PET-OMat-S (machine-learned potential) run on Fe6 Mn1 Ni4 Pt3 (P4mm) finished: formation energy = -0.1 eV per atom
rev-vdW-DF2 run on ordered W0.4Mo0.6S0.8Se1.2 (Cm), 2D form, 1 monolayer (remark: doubtful: it includes the strain energy of another functional's geometry) finished: formation energy = -0.7 eV per atom
r²SCAN run on O6 Sr1 Ta2 (C2/m) finished: formation energy = -3.3 eV per atom
MACE-MPA-0 (machine-learned potential) run on Be2 Mg1 N2 (P-3m1) finished: formation energy = -1.1 eV per atom